Relaxed structures from a DFT study of interstitial C near the interface of Al2O3 on 4H-SiC(0001)

They can include metastable forms and reference structures, such as a clean host or a free molecule. Learned potentials proposed many of the starting structures, and made any amorphous part.

A periodic cell (Al50C76H4O81Si75), relaxed in r2SCAN:
286
Lattice="11.0974 0 0 -0.4268 11.0892 0 0.2194 0.2714 24.2736" pbc="T T T"
C 8.172 0.782 0.114
C 10.323 3.07 0.221
C 7.31 3.734 0.204
C 4.276 4.425 0.169
C 6.477 6.643 0.216
C 0.432 8.195 0.2
C 5.576 9.613 0.174
C 0.053 0.079 0.285
C 5.169 1.504 0.31
C 3.423 7.502 0.283
C 8.67 8.9 0.258
C 2.582 10.465 0.283
C 2.208 2.325 0.374
C 1.287 5.228 0.375
C 9.456 5.968 0.423
Si 6.48 0.251 0.795
Si 8.602 2.508 0.783
Si 5.604 3.258 0.835
Si 4.734 6.176 0.763
Si 6.885 8.387 0.785
Si 8.996 10.67 0.848
Si 0.454 1.829 0.88
Si 7.727 5.438 0.894
Si 1.697 7.006 0.869
Si 3.917 9.196 0.903
Si 0.868 9.885 0.879
Si 3.487 1.061 0.979
Si 2.634 4.045 0.997
Si 9.911 7.688 0.985
Si 10.703 4.731 1.052
C 6.47 0.287 2.717
C 8.601 2.513 2.718
C 5.605 3.26 2.743
C 4.736 6.215 2.707
C 6.907 8.427 2.71
C 9.026 10.659 2.749
C 3.473 1.049 2.824
C 0.494 1.795 2.777
C 2.621 4.019 2.845
C 7.735 5.463 2.784
C 1.75 6.961 2.78
C 9.885 7.698 2.842
C 3.889 9.193 2.779
C 0.915 9.915 2.776
C 10.721 4.736 2.883
Si 1.757 0.547 3.419
Si 9.87 1.295 3.388
Si 6.895 2.019 3.358
Si 3.917 2.781 3.43
Si 9 4.226 3.426
Si 6.022 4.986 3.384
Si 3.047 5.753 3.42
Si 8.166 7.196 3.406
Si 5.188 7.937 3.358
Si 2.186 8.683 3.418
Si 10.302 9.433 3.418
Si 7.319 10.154 3.368
Si 4.346 10.9 3.408
Si 0.914 3.505 3.458
Si 0.064 6.473 3.467
C 1.765 0.547 5.313
C 9.877 1.298 5.288
C 6.891 2.024 5.269
C 3.914 2.769 5.311
C 0.923 3.509 5.333
C 9.02 4.239 5.311
C 6.035 4.988 5.285
C 3.05 5.74 5.321
C 0.067 6.472 5.349
C 8.175 7.207 5.305
C 5.186 7.939 5.271
C 2.191 8.681 5.319
C 10.306 9.436 5.31
C 7.319 10.158 5.269
C 4.335 10.896 5.294
Si 6.469 0.299 5.905
Si 3.482 1.038 5.921
Si 0.487 1.784 5.932
Si 8.589 2.519 5.922
Si 5.625 3.264 5.919
Si 2.637 4.003 5.939
Si 10.73 4.74 5.946
Si 7.747 5.479 5.921
Si 4.766 6.217 5.925
Si 9.883 7.713 5.946
Si 6.89 8.439 5.91
Si 3.908 9.171 5.923
Si 9.018 10.664 5.915
Si 1.77 6.963 5.974
Si 0.912 9.911 5.95
C 6.461 0.295 7.789
C 3.486 1.033 7.798
C 0.491 1.792 7.808
C 8.588 2.525 7.812
C 5.633 3.266 7.809
C 2.647 3.989 7.818
C 10.737 4.747 7.828
C 7.772 5.487 7.803
C 4.781 6.207 7.812
C 9.894 7.728 7.841
C 6.892 8.443 7.794
C 3.9 9.166 7.818
C 9.017 10.671 7.801
C 1.776 6.948 7.889
C 0.911 9.91 7.854
Si 8.149 0.799 8.432
Si 5.196 1.536 8.422
Si 2.213 2.26 8.437
Si 10.295 3.022 8.437
Si 6.497 6.71 8.433
Si 8.589 8.951 8.439
Si 5.608 9.662 8.445
Si 10.723 11.166 8.438
Si 7.331 3.782 8.457
Si 4.351 4.482 8.465
Si 1.36 5.191 8.467
Si 9.471 6.005 8.456
Si 3.51 7.432 8.46
Si 0.498 8.19 8.533
Si 2.622 10.41 8.458
C 11.104 0.16 10.307
C 8.113 0.807 10.325
C 5.201 1.541 10.292
C 2.223 2.211 10.324
C 10.264 3.052 10.319
C 1.379 5.067 10.338
C 9.524 6.068 10.338
C 6.553 6.709 10.291
C 3.598 7.394 10.335
C 8.566 8.992 10.321
C 5.583 9.653 10.342
C 7.344 3.814 10.381
C 4.362 4.459 10.375
C 2.612 10.409 10.352
C 0.44 8.437 10.569
Si 3.526 1.022 10.948
Si 0.469 1.849 10.899
Si 8.562 2.52 10.901
Si 5.647 3.245 10.948
Si 3.879 9.135 10.945
Si 8.985 10.715 10.909
Si 6.414 0.281 10.975
Si 2.673 3.864 11.028
Si 10.733 4.764 10.957
Si 7.834 5.556 11.025
Si 4.912 6.174 10.994
Si 9.773 7.795 11.046
Si 6.861 8.429 10.976
Si 2.195 6.477 11.137
Si 0.874 10.187 11.072
C 1.194 7.848 11.614
H 0.477 1.807 12.37
H 5.172 6.171 12.439
O 10.624 4.742 12.545
O 2.856 5.918 12.462
O 6.214 0.267 12.6
O 3.696 1.02 12.619
O 8.429 2.435 12.563
O 5.607 3.12 12.615
O 6.861 8.278 12.573
O 3.749 9.2 12.592
O 9.038 10.78 12.552
O 2.691 3.544 12.663
O 8.031 5.707 12.666
O 9.653 7.97 12.686
O 0.899 10.282 12.718
Al 4.292 10.745 13.472
Al 3.967 2.692 13.565
Al 8.019 7.433 13.588
Al 1.946 8.614 13.565
Al 9.349 4.191 13.65
Al 9.487 1.143 13.756
Al 6.881 2.384 13.779
Al 9.935 9.552 13.772
Al 2.614 5.225 14.013
O 10.291 2.692 14.133
O 10.285 11.192 14.543
O 7.904 1.064 14.621
O 7.719 3.799 14.577
O 2.637 7.074 14.613
O 8.507 8.959 14.645
O 2.727 10.09 14.573
Al 1.001 10.985 14.647
O 5.132 1.853 14.653
O 3.958 4.276 14.743
O 0.378 8.89 14.666
O 1.989 1.609 14.797
Al 0.688 2.751 15.04
O 1.253 4.489 14.996
O 9.73 5.287 15.043
O 5.173 10.37 15.116
O 7.559 6.811 15.25
Al 7.91 5.134 15.738
Al 6.661 11.155 15.773
Al 0.111 5.479 15.96
Al 3.8 9.576 16.027
Al 4.716 1.353 16.276
Al 8.066 8.384 16.259
Al 4.418 4.362 16.433
Al 2.736 7.153 16.388
Al 0.319 8.662 16.533
O 0.574 10.631 16.548
O 10.949 2.379 16.634
O 0.873 6.923 16.561
O 6.205 4.359 16.767
O 4.484 7.947 16.762
O 2.272 8.858 16.805
O 6.372 1.352 16.91
O 7.324 10.011 16.926
O 3.471 11.073 17.008
O 4.018 2.749 17.148
O 9.657 8.483 17.12
O 3.183 5.523 17.198
O 8.85 5.043 17.316
Al 0.214 0.877 17.469
O 0.313 4.713 17.625
Al 6.832 2.92 17.694
O 7.249 7.426 17.721
Al 10.021 3.553 17.75
Al 1.899 10.415 17.803
O 8.513 2.592 18.059
Al 5.565 7.747 18.169
O 1.811 1.066 18.328
Al 1.851 5.152 18.399
Al 8.61 6.455 18.358
O 9.652 11.222 18.521
Al 3.228 2.085 18.582
O 0.549 9.064 18.601
Al 7.073 10.296 18.696
O 5.5 9.444 18.874
Al 9.873 9.073 18.951
O 2.342 3.541 19.19
O 10.576 2.658 19.268
O 2.674 9.966 19.307
Al 9.142 1.449 19.386
O 6.146 3.437 19.355
O 9.793 7.232 19.399
O 4.564 1.168 19.474
O 5.32 6.431 19.495
O 7.336 0.801 19.559
O 8.164 9.298 19.607
O 1.677 6.422 19.661
Al 4.272 10.449 19.653
O 8.107 5.497 19.768
Al 1.751 8.42 19.814
Al 6.448 5.096 19.938
Al 0.974 2.839 20.115
Al 5.907 2.02 20.446
O 3.338 8.109 20.617
Al 9.423 6.284 20.912
O 10.188 9.684 20.942
O 1.51 1.361 21.02
Al 4.408 6.881 21.044
O 9.608 1.132 21.189
O 0.679 4.181 21.197
Al 1.504 5.812 21.416
Al 8.502 9.179 21.401
O 4.495 10.308 21.418
Al 11.154 0.242 21.477
O 1.348 9.12 21.509
O 4.418 2.544 21.6
O 3.414 5.458 21.594
O 11.02 6.849 21.714
O 8.273 7.389 21.709
O 7.199 2.329 21.787
O 6.429 5.132 21.778
O 5.713 7.864 21.838
O 9.246 4.691 22.012
Al 3.008 9.325 22.04
O 7.252 10.348 21.965
Al 2.971 1.438 22.118
Al 8.254 0.931 22.372
Al 7.654 3.948 22.509
Al -0.015 8.525 22.516
Al 5.735 9.585 22.478
Al 3.94 4.057 22.609
Al 6.872 6.774 22.559
Al 10.841 4.21 22.736
O 2.758 10.96 23.032
O 0.396 0.36 23.132
O 3.517 8.046 23.131
O 9.361 9.146 23.115
O 2.598 2.817 23.171
O 1.222 5.271 23.219
H 5.359 1.768 23.49
H 9.729 6.289 23.608

A periodic cell (Al50C76H4O81Si75, charge -1, net moment 1 μB), relaxed in r2SCAN:
286
Lattice="11.0974 0 0 -0.4268 11.0892 0 0.2194 0.2714 24.2736" pbc="T T T"
C 8.16 0.806 0.101
C 10.31 3.092 0.224
C 7.296 3.756 0.197
C 4.265 4.448 0.157
C 6.461 6.665 0.214
C 0.418 8.216 0.193
C 5.563 9.637 0.168
C 0.04 0.105 0.266
C 5.158 1.534 0.293
C 3.415 7.53 0.272
C 8.656 8.922 0.258
C 2.568 10.49 0.256
C 2.195 2.349 0.355
C 1.278 5.246 0.364
C 9.444 5.993 0.414
Si 6.467 0.28 0.78
Si 8.59 2.535 0.775
Si 5.592 3.288 0.827
Si 4.721 6.203 0.756
Si 1.687 7.031 0.85
Si 6.872 8.413 0.777
Si 8.985 10.698 0.834
Si 0.444 1.855 0.87
Si 7.715 5.464 0.885
Si 3.904 9.227 0.889
Si 0.856 9.911 0.857
Si 3.475 1.089 0.955
Si 2.624 4.072 0.982
Si 10.692 4.759 1.041
Si 9.899 7.713 0.98
C 6.463 0.332 2.698
C 8.594 2.557 2.705
C 5.597 3.307 2.73
C 4.727 6.259 2.693
C 6.901 8.47 2.695
C 9.021 10.702 2.731
C 3.468 1.094 2.799
C 0.488 1.84 2.76
C 2.613 4.063 2.826
C 7.726 5.507 2.771
C 1.745 7.003 2.758
C 9.878 7.739 2.83
C 3.883 9.24 2.76
C 0.909 9.958 2.751
C 10.714 4.781 2.869
Si 6.888 2.068 3.341
Si 5.182 7.985 3.342
Si 7.312 10.2 3.35
Si 1.753 0.594 3.394
Si 9.865 1.341 3.37
Si 3.908 2.831 3.41
Si 0.908 3.554 3.441
Si 8.993 4.276 3.414
Si 6.013 5.038 3.373
Si 3.041 5.8 3.404
Si 8.159 7.242 3.394
Si 2.182 8.728 3.396
Si 10.297 9.477 3.399
Si 4.34 10.949 3.388
Si 0.06 6.519 3.454
C 6.888 2.092 5.243
C 5.188 8.004 5.248
C 7.316 10.219 5.244
C 1.766 0.609 5.278
C 9.876 1.357 5.263
C 3.906 2.842 5.287
C 0.919 3.574 5.311
C 9.016 4.309 5.296
C 6.026 5.061 5.27
C 3.047 5.806 5.298
C 0.069 6.535 5.33
C 8.172 7.27 5.285
C 2.197 8.742 5.289
C 10.307 9.492 5.284
C 4.334 10.963 5.269
Si 6.47 0.368 5.877
Si 3.479 1.113 5.888
Si 0.489 1.847 5.901
Si 8.59 2.586 5.894
Si 5.618 3.336 5.891
Si 2.627 4.079 5.924
Si 10.73 4.809 5.934
Si 7.74 5.551 5.91
Si 4.755 6.296 5.917
Si 9.881 7.772 5.933
Si 6.892 8.503 5.897
Si 3.913 9.235 5.901
Si 0.918 9.973 5.917
Si 9.018 10.719 5.887
Si 1.773 7.031 5.957
C 6.473 0.385 7.751
C 3.49 1.134 7.755
C 0.501 1.866 7.767
C 8.596 2.607 7.769
C 5.627 3.358 7.77
C 2.633 4.092 7.807
C 10.739 4.826 7.812
C 7.757 5.573 7.787
C 4.759 6.312 7.807
C 9.893 7.788 7.818
C 6.9 8.519 7.779
C 3.923 9.251 7.788
C 0.93 9.983 7.796
C 9.023 10.731 7.759
C 1.779 7.041 7.853
Si 11.162 0.141 8.377
Si 8.175 0.88 8.385
Si 5.203 1.629 8.377
Si 2.214 2.359 8.405
Si 10.309 3.092 8.401
Si 7.33 3.861 8.418
Si 4.348 4.583 8.43
Si 6.475 6.799 8.433
Si 8.602 9.014 8.44
Si 5.634 9.756 8.422
Si 2.651 10.503 8.394
Si 1.347 5.311 8.475
Si 9.46 6.068 8.457
Si 3.486 7.548 8.484
Si 0.496 8.271 8.502
C 11.16 0.163 10.222
C 5.221 1.654 10.243
C 8.179 0.899 10.257
C 2.23 2.37 10.3
C 10.306 3.095 10.268
C 7.343 3.886 10.315
C 4.354 4.586 10.33
C 9.473 6.085 10.336
C 6.48 6.808 10.301
C 8.601 9.032 10.325
C 5.651 9.784 10.311
C 2.681 10.544 10.251
C 1.348 5.301 10.389
C 3.488 7.575 10.412
C 0.51 8.29 10.447
Si 8.601 2.613 10.845
Si 6.496 0.431 10.883
Si 3.531 1.159 10.883
Si 0.498 1.865 10.857
Si 5.66 3.36 10.9
Si 2.651 4.076 10.927
Si 0.969 10.109 10.88
Si 9.04 10.767 10.883
Si 10.697 4.801 10.97
Si 7.769 5.621 11.002
Si 4.796 6.325 10.955
Si 9.852 7.806 11.023
Si 6.888 8.525 10.981
Si 3.948 9.346 10.966
Si 1.79 7.011 11.05
H 0.55 1.841 12.32
H 4.798 6.256 12.442
O 6.422 0.632 12.546
O 3.72 1.265 12.548
O 8.482 2.602 12.494
O 9.057 10.865 12.484
O 5.673 3.241 12.578
O 2.82 3.989 12.608
O 10.543 4.634 12.553
O 7.809 5.746 12.625
O 6.83 8.36 12.579
O 4.041 9.64 12.554
O 1.897 6.745 12.712
O 9.579 7.803 12.673
C 1.064 10.363 12.675
O 0.622 9.062 13.115
Al 4.524 11.099 13.412
Al 4.107 2.885 13.48
Al 7.916 7.349 13.544
Al 7.029 2.247 13.6
Al 9.426 3.859 13.683
Al 9.65 0.752 13.915
Al 2.557 5.22 13.98
Al 10.127 8.982 14.032
O 10.401 2.368 14.124
Al 1.737 8.023 14.079
O 5.073 1.719 14.531
O 7.998 0.916 14.62
O 7.769 3.614 14.59
O 10.385 10.719 14.636
Al 1.139 10.917 14.576
O 3.96 4.237 14.742
O 8.492 8.803 14.681
O 2.514 9.577 14.75
O 2.788 6.772 14.912
O 2.014 1.492 14.987
O 1.262 4.395 14.995
Al 0.717 2.642 15.143
O 9.783 4.998 15.097
O 0.174 7.887 15.12
O 5.132 10.392 15.076
O 7.582 6.659 15.249
Al 7.956 4.984 15.716
Al 6.674 11.078 15.781
Al 0.153 5.431 15.979
Al 3.813 9.433 15.99
Al 4.686 1.238 16.198
Al 8.056 8.223 16.288
Al 4.446 4.262 16.44
O 10.886 2.178 16.646
Al 2.947 6.996 16.646
O 0.588 10.353 16.63
O 6.22 4.241 16.726
O 4.609 7.873 16.746
O 6.342 1.272 16.856
Al 0.374 8.368 16.872
O 7.313 9.91 16.935
O 1.134 6.59 17.022
O 3.479 10.94 16.956
O 4.016 2.636 17.093
O 2.372 8.652 17.085
O 9.615 8.239 17.249
O 8.816 4.95 17.349
Al 0.217 0.667 17.438
O 3.356 5.381 17.36
O 0.267 4.505 17.587
Al 6.809 2.823 17.665
Al 9.972 3.419 17.719
O 7.242 7.331 17.749
Al 1.965 10.345 17.797
O 8.479 2.454 18.013
Al 5.597 7.697 18.214
O 1.814 0.987 18.251
Al 1.748 5.205 18.319
Al 8.639 6.391 18.366
Al 3.181 2.066 18.542
O 9.644 11.105 18.549
O 0.494 8.89 18.695
Al 7.052 10.225 18.705
O 5.468 9.399 18.886
Al 9.83 8.979 19.047
O 2.284 3.503 19.15
O 10.502 2.602 19.294
O 6.139 3.385 19.333
O 4.534 1.14 19.448
Al 9.122 1.366 19.374
O 2.599 9.996 19.392
O 5.321 6.392 19.514
O 9.778 7.146 19.48
O 7.31 0.733 19.555
O 1.669 6.382 19.713
O 8.117 9.224 19.654
Al 4.239 10.42 19.654
O 8.09 5.445 19.791
Al 1.762 8.348 19.835
Al 6.435 5.042 19.926
Al 0.926 2.829 20.078
Al 5.869 1.984 20.43
O 3.377 8.111 20.582
O 1.475 1.342 20.983
Al 9.387 6.218 20.955
Al 4.403 6.856 21.038
O 10.173 9.635 20.96
O 9.569 1.067 21.183
O 0.655 4.145 21.201
Al 1.486 5.769 21.424
Al 8.476 9.14 21.442
O 4.493 10.307 21.416
O 1.347 9.024 21.527
Al 10.701 11.308 21.465
O 4.396 2.532 21.578
O 3.406 5.453 21.606
O 7.167 2.298 21.778
O 6.397 5.095 21.78
O 10.985 6.791 21.765
O 8.264 7.349 21.758
O 5.708 7.842 21.831
O 9.222 4.642 22.028
Al 2.998 9.332 22.014
O 7.233 10.318 21.987
Al 2.93 1.443 22.083
Al 8.224 0.907 22.365
Al 7.625 3.915 22.504
Al -0.033 8.477 22.516
Al 5.708 9.56 22.481
Al 3.941 4.05 22.597
Al 6.843 6.742 22.565
Al 10.828 4.193 22.737
O 2.73 10.969 23.001
O 0.388 0.408 23.114
O 3.542 8.085 23.12
O 9.351 9.151 23.122
O 2.591 2.821 23.152
O 1.225 5.244 23.218
H 5.351 1.8 23.473
H 9.721 6.312 23.601

A periodic cell (Al50C76H4O81Si75, charge -2), relaxed in r2SCAN:
286
Lattice="11.0974 0 0 -0.4268 11.0892 0 0.2194 0.2714 24.2736" pbc="T T T"
C 8.162 0.78 0.097
C 5.561 9.612 0.115
C 7.29 3.725 0.212
C 4.267 4.409 0.183
C 6.466 6.632 0.202
C 3.407 7.495 0.211
C 0.421 8.183 0.192
C 8.664 8.896 0.236
C 2.566 10.451 0.212
C 0.039 0.078 0.274
C 5.155 1.5 0.301
C 10.299 3.058 0.25
C 2.197 2.31 0.367
C 1.278 5.206 0.418
C 9.439 5.954 0.429
Si 4.718 6.171 0.732
Si 6.866 8.387 0.743
Si 6.465 0.242 0.766
Si 8.581 2.499 0.788
Si 5.59 3.248 0.842
Si 1.691 6.999 0.847
Si 3.898 9.19 0.839
Si 0.86 9.879 0.843
Si 8.982 10.667 0.831
Si 0.442 1.821 0.88
Si 7.708 5.43 0.891
Si 3.469 1.041 0.952
Si 2.626 4.027 1.008
Si 9.896 7.68 0.969
Si 10.681 4.721 1.066
C 6.452 0.282 2.696
C 8.577 2.51 2.719
C 5.585 3.255 2.745
C 4.714 6.216 2.683
C 6.888 8.429 2.679
C 3.873 9.189 2.732
C 0.9 9.914 2.746
C 9.007 10.658 2.733
C 3.457 1.038 2.802
C 0.477 1.794 2.772
C 2.605 4.009 2.849
C 7.71 5.462 2.779
C 1.737 6.958 2.76
C 9.865 7.697 2.826
C 10.696 4.733 2.891
Si 5.168 7.939 3.33
Si 1.741 0.544 3.399
Si 9.851 1.294 3.378
Si 6.872 2.014 3.352
Si 3.896 2.772 3.422
Si 8.973 4.227 3.427
Si 5.995 4.99 3.375
Si 3.031 5.752 3.406
Si 8.142 7.199 3.389
Si 2.174 8.683 3.389
Si 10.286 9.433 3.396
Si 7.298 10.151 3.35
Si 4.328 10.892 3.385
Si 0.894 3.503 3.454
Si 0.046 6.475 3.454
C 5.165 7.947 5.248
C 1.744 0.55 5.287
C 9.852 1.301 5.273
C 6.863 2.027 5.257
C 3.885 2.774 5.3
C 0.896 3.513 5.322
C 8.987 4.248 5.308
C 5.998 5.001 5.276
C 3.028 5.746 5.302
C 0.047 6.479 5.331
C 8.147 7.214 5.286
C 2.178 8.687 5.288
C 10.287 9.439 5.284
C 7.294 10.159 5.251
C 4.313 10.899 5.275
Si 6.445 0.302 5.896
Si 3.456 1.044 5.906
Si 0.464 1.785 5.913
Si 8.561 2.523 5.911
Si 5.594 3.272 5.906
Si 2.606 4.013 5.928
Si 10.704 4.747 5.935
Si 7.709 5.491 5.915
Si 4.732 6.238 5.925
Si 9.857 7.718 5.928
Si 6.865 8.444 5.908
Si 3.891 9.174 5.913
Si 0.897 9.914 5.923
Si 8.995 10.663 5.896
Si 1.754 6.973 5.954
C 6.437 0.308 7.775
C 3.455 1.054 7.776
C 0.466 1.793 7.781
C 8.556 2.533 7.79
C 5.594 3.286 7.785
C 2.603 4.016 7.805
C 10.705 4.755 7.808
C 7.718 5.504 7.791
C 4.73 6.246 7.82
C 1.754 6.971 7.847
C 9.861 7.727 7.809
C 6.863 8.451 7.797
C 3.89 9.18 7.806
C 0.899 9.913 7.807
C 8.99 10.669 7.771
Si 8.133 0.803 8.418
Si 5.167 1.554 8.404
Si 2.177 2.284 8.421
Si 10.269 3.02 8.412
Si 7.292 3.791 8.441
Si 4.312 4.513 8.44
Si 9.424 6.006 8.437
Si 8.568 8.952 8.441
Si 2.616 10.421 8.431
Si 10.702 11.156 8.398
Si 1.319 5.238 8.459
Si 6.445 6.728 8.457
Si 3.456 7.477 8.505
Si 0.468 8.192 8.491
Si 5.592 9.682 8.464
C 8.122 0.808 10.304
C 5.165 1.569 10.259
C 2.178 2.285 10.315
C 10.253 3.015 10.278
C 7.291 3.813 10.343
C 4.303 4.511 10.325
C 1.314 5.217 10.35
C 9.434 6.028 10.294
C 6.45 6.728 10.339
C 8.565 8.969 10.318
C 2.621 10.438 10.3
C 10.698 11.156 10.252
C 3.449 7.489 10.439
C 0.481 8.187 10.429
C 5.595 9.693 10.362
Si 3.477 1.068 10.911
Si 0.449 1.786 10.874
Si 8.537 2.531 10.865
Si 5.583 3.28 10.941
Si 2.604 3.996 10.933
Si 10.664 4.749 10.92
Si 0.911 9.966 10.892
Si 8.997 10.689 10.905
Si 6.414 0.345 10.965
Si 7.763 5.549 11.008
Si 4.754 6.233 10.974
Si 1.748 6.905 11.04
Si 9.825 7.742 10.998
Si 6.864 8.451 11.007
Si 3.895 9.254 11.056
H 0.432 1.771 12.346
O 8.404 2.483 12.52
O 10.499 4.692 12.491
H 4.756 6.163 12.461
O 0.906 10.259 12.47
O 6.277 0.51 12.597
O 3.626 1.154 12.555
O 5.535 3.194 12.575
O 2.717 3.933 12.596
O 7.962 5.66 12.644
O 9.65 7.88 12.625
O 6.903 8.293 12.603
O 9.065 10.816 12.551
O 1.799 6.606 12.696
O 3.936 9.527 12.653
Al 3.718 2.668 13.642
Al 9.155 4.173 13.55
Al 8.099 7.436 13.581
Al 4.359 11.02 13.568
Al 6.771 2.33 13.699
Al 9.469 1.207 13.762
C 0.863 9.482 13.767
Al 10.003 9.71 13.81
Al 2.577 5.211 13.951
O 10.189 2.772 14.136
Al 1.551 7.765 14.09
O 2.017 1.884 14.548
O 7.572 3.775 14.526
O 10.729 0.29 14.593
O 7.905 1.079 14.605
O 5.125 1.8 14.552
O 3.873 4.183 14.725
O 8.671 8.931 14.691
Al 1.174 11.14 14.781
O 1.157 4.556 14.865
O 9.547 5.247 14.938
O 2.897 6.777 14.873
Al 0.61 2.838 14.96
O 3.112 10.982 15.011
O 7.523 6.84 15.241
O 5.358 10.308 15.185
O 0.399 7.238 15.446
Al 7.819 5.113 15.709
Al -0.036 5.559 15.698
Al 6.779 11.163 15.816
Al 4.659 1.103 16.147
Al 3.914 9.62 16.07
Al 8.125 8.337 16.269
Al 4.437 4.212 16.384
O 2.286 8.913 16.455
O 0.702 10.828 16.524
O 11.054 2.491 16.631
Al 3.091 7.085 16.613
O 6.215 4.297 16.729
O 6.359 1.311 16.868
O 4.582 8.02 16.924
Al 0.505 8.206 16.939
O 4.005 2.575 17.019
O 7.51 10.035 16.962
O 9.702 8.147 17.241
O 8.84 5.108 17.281
O 3.402 5.372 17.264
O 0.281 4.969 17.436
O 3.745 10.887 17.396
Al 0.284 0.972 17.466
Al 6.852 2.86 17.63
Al 10.044 3.681 17.669
O 1.74 7.096 17.802
O 7.315 7.451 17.759
Al 1.912 10.402 17.798
O 8.564 2.616 17.951
Al 1.849 5.325 18.348
Al 8.809 6.593 18.306
Al 5.685 7.775 18.299
O 1.867 1.078 18.384
Al 3.25 2.148 18.54
O 0.541 9.141 18.529
O 9.73 11.295 18.537
Al 7.147 10.336 18.708
O 5.614 9.472 18.931
O 2.316 3.587 19.111
Al 9.932 9.146 19.075
O 10.595 2.786 19.214
Al 9.184 1.539 19.329
O 6.235 3.438 19.33
O 2.634 9.837 19.313
Al 4.227 10.506 19.375
O 7.401 0.862 19.524
O 4.549 1.244 19.497
O 5.435 6.4 19.52
O 9.915 7.31 19.538
Al 1.813 8.123 19.636
O 8.223 9.337 19.637
O 8.249 5.55 19.727
Al 6.596 5.096 19.882
O 1.597 6.225 19.918
Al 1.007 2.862 20.076
Al 5.92 2.039 20.425
O 3.427 7.971 20.456
O 10.236 9.744 20.949
O 1.521 1.365 21.001
Al 9.447 6.274 20.951
Al 4.459 6.786 21.039
O 9.621 1.203 21.166
O 0.701 4.058 21.302
O 4.466 10.283 21.271
O 1.367 8.838 21.405
Al 8.535 9.192 21.428
Al 11.156 0.311 21.466
O 4.454 2.539 21.615
Al 1.509 5.7 21.564
O 6.491 5.14 21.742
O 3.462 5.407 21.665
O 8.285 7.404 21.723
O 7.187 2.325 21.794
O 5.716 7.855 21.833
Al 3.024 9.23 21.814
O 10.96 6.723 21.89
O 7.259 10.363 21.944
O 9.227 4.638 22.031
Al 3.007 1.399 22.067
Al 8.26 0.946 22.339
Al 5.697 9.608 22.377
Al 7.639 3.936 22.517
Al 6.883 6.78 22.545
Al 0.03 8.442 22.504
Al 3.961 4.002 22.635
Al 10.805 4.148 22.76
O 2.743 10.904 22.961
O 0.377 0.415 23.126
O 3.494 8.034 23.055
O 9.389 9.162 23.104
O 2.636 2.753 23.174
O 1.247 5.164 23.288
H 5.353 1.774 23.481
H 9.728 6.264 23.616
